DFT results

With PBEsol, we obtain for polar orthorhombic O$_2$Zr (shear strain of +3.6% between the [001] and [010] directions) a static permittivity of 26.5. Experimentally, O2Zr (phase not stated) has a static permittivity of 25 (gate dielectric).

With r²SCAN, we obtain for Br$_6$LuRbZn [P312] a static permittivity of 7.6.

Calculations on Ba$_3$O$_9$Sc$_4$ [R$\bar{3}$] with PBEsol yield a static permittivity of 29.6.

Calculations on ordered Zn$_2$Sn$_{0.25}$Ge$_{0.75}$O$_4$ [Cm] with PBEsol (remark: doubtful) yield a static permittivity of 14.1.

Calculations on CdZn₅STe₄Se [#8] with PBEsol (remark: doubtful) yield a static permittivity of 11.2.

With PBEsol, we obtain for AlCuMg$_2$S$_4$ [I$\bar{4}$] a static permittivity of 7.6.

With r²SCAN, we obtain for CaB2S4 [Cccm] a static permittivity of 8.7.

Calculations on ordered Cs$_{0.5}$Rb$_{0.5}$Cd$_{0.5}$Zn$_{0.5}$F$_3$ [F$\bar{4}$3m] with GAM yield a static permittivity of 9.2.

Calculations on B$_3$PSb$_2$ [Cmc2$_1$] with r2SCAN+D3(BJ) (remark: doubtful) yield a static permittivity of 10.9.

Calculations on HNaSe [P2$_1$/m] with PBEsol yield a static permittivity of 8.6.

With r²SCAN, we obtain for BaO$_3$Ti [R$\bar{3}$] a static permittivity of 16.8. When BaO3Ti (P4mm) is measured, the static permittivity is 1200 (at 1 MHz).

Calculations on Al$_2$Se$_4$Te [I4/m] ([110] axis strained uniaxially by -3%) with PBEsol yield a static permittivity of 17.3.

With PBEsol, we obtain for zinc-blende BeO ((001) biaxial strain, ε = +1.5%) a static permittivity of 7.2. Measurements on unstrained BeO (P63mc) find a static permittivity of 6.8 (ceramic, at 1 MHz).

Calculations on BiO$_6$ScSr$_2$ [R$\bar{3}$] with r²SCAN yield a static permittivity of 33.5.

Calculations on Cu2CdI4 [I-42m] with PBEsol (remark: doubtful) yield a static permittivity of 7.5.

Calculations on Br$_4$Cl$_2$Cs$_2$Ti [I4/mmm] with r²SCAN yield a static permittivity of 6.6.

With PBEsol, we obtain for BiInO$_6$SbSc [R3] (under 8 GPa) a static permittivity of 39.1.

Calculations on CaSe [P6$_3$/mmc] with r²SCAN yield a static permittivity of 7.5. In the lab, CaSe (Fm-3m) shows a static permittivity of 7.8.

Calculations on BiSb5O8S [P1] with PBEsol yield a static permittivity of 36.4.

With PBEsol, we obtain for LiTiRhPb [F-43m] (at 2.5 GPa) a static permittivity of 34.6.

Calculations on O$_{12}$Sc$_5$WY [P1] ((001) biaxial strain, ε = +2%) with r²SCAN yield a static permittivity of 33.2.

With r2SCAN+D3(BJ), we obtain for Li₂CsAsBr₆ [R-3, no. 148] a static permittivity of 10.4.

Calculations on ZnAl2O4 spinel [Fd-3m] (-1% biaxial strain in the (110) plane) with r²SCAN yield a static permittivity of 8.4. Experiment gives unstrained ZnAl2O4 (spinel, Fd-3m) a static permittivity of 8.71 (ceramic, microwave frequency, spark plasma sintered).

With PBEsol, we obtain for AgNaS$_4$SnZn [I$\bar{4}$] (remark: doubtful) a static permittivity of 9.2.

Calculations on Ga$_2$N$_3$Sc [Imm2] with PBEsol yield a static permittivity of 11.7.

With r²SCAN, we obtain for ordered ZnSiAs$_{1.5}$P$_{0.5}$ [C2] a static permittivity of 12.3.

Calculations on BaPb2F6 [Immm] (at 7.5 GPa) with r²SCAN yield a static permittivity of 14.8.

With r²SCAN, we obtain for BeS$_4$Zn$_3$ [P$\bar{4}$3m] ([001] axis strained uniaxially by +1.6%) a static permittivity of 8.3.

Calculations on CaN$_2$Ti [P4/nmm] with PBEsol (remark: doubtful: two programs disagree under PBEsol) yield a static permittivity of 36.9.

With r²SCAN, we obtain for BaO [P6$_3$/mmc] a static permittivity of 19.7. Measurements on BaO (Fm-3m) find a static permittivity of 34 (298 K).

Calculations on MgO (shear strain of +4.5% between the [001] and [110] directions) with PBEsol yield a static permittivity of 10.4. In experiments on unstrained MgO (Fm-3m), the static permittivity is 10 (298 K).

Calculations on GaLi$_2$Te$_4$Tl [I$\bar{4}$] ([001] axis strained uniaxially by +2%) with PBEsol (remark: doubtful) yield a static permittivity of 13.0.